First-principles data

formula; space group; system; theory; remark; result
β-gallium(III) oxide; -; (Zn_Ga–Li_i) defect complex, charge 0, on the Ga site with 6 O at 1.94 to 2.07 Å; r2SCAN; such values missed their lab check; initial-state O 1s core-level binding energy shift relative to the pristine crystal for an atom 4.2 Å from the defect center 0.06 eV
monoclinic HfO2; P21/c; S on O's site next to Sr on Hf's site, charge 0, on the O site with 3 Hf at 2.04 to 2.14 Å; r2SCAN; such values missed their lab check; "initial-state O 1s core-level binding energy shift relative to the pristine crystal for an atom 2.4 Å from the defect center -0.22 eV; initial-state O 1s core-level binding energy shift relative to the pristine crystal for an atom 2.5 Å from the defect center -0.57 eV; initial-state O 1s core-level binding energy shift relative to the pristine crystal for an atom 2.7 Å from the defect center -0.53 eV; initial-state O 1s core-level binding energy shift relative to the pristine crystal for an atom 2.8 Å from the defect center -0.55 eV; initial-state O 1s core-level binding energy shift relative to the pristine crystal for an atom 2.9 Å from the defect center 2.38 eV; initial-state O 1s core-level binding energy shift relative to pristine bulk for an atom 3.2 Å from the defect center (3rd highest value among 3 inequivalent site types at that distance) 0.06 eV"